{"compound": "YMgFe", "space_group": "C2/m, monoclinic", "method": "r²SCAN", "closest Fe–Fe contact distance [Å]": 2.36, "shortest Mg–Fe distance [Å]": 2.70, "shortest Y–Fe distance [Å]": 2.92}